First-principles data

Q: What does r2SCAN+SOC give for CaInSn (P6_3/mmc) (pressure: 1 GPa)?
A: The cell volume per atom is 26.3 Å³/atom.

Task: estimate the r²SCAN result for SnSbSe2 (P2_1/m) ((001) biaxial strain, ε = -1.5%).
Answer: cell volume per atom 28.5 Å³/atom

Q: What does LDA give for Ru3CoAl4 (I4/mmm) ((110) biaxial strain, ε = +1.5%)?
A: The cell volume per atom is 12.7 Å³/atom.

Q: What does GGA-PBEsol give for Mg2CoAs2O8 (P-1)?
A: The cell volume per atom is 12.1 Å³/atom.

Q: What does HSE06+D3 give for Bi4Te4SeS (P2/m) (-0.75% strain applied along the [010] axis)?
A: The cell volume per atom is 32.0 Å³/atom.

Task: estimate the rigid-ion Morse (force field) result for CaSr4O5 (C2/m).
Answer: cell volume per atom 16.3 Å³/atom

Task: estimate the PET-OMAD-S+D3(BJ) (machine-learned potential) result for SrCaMgPAs (Cmc2_1) ((100) biaxial strain, ε = +1.2%).
Answer: cell volume per atom 24.3 Å³/atom

Q: What does PBEsol+D3(BJ) give for Si2C3 (C2/m) (+1% strain applied along the [100] axis)?
A: The cell volume per atom is 9.9 Å³/atom.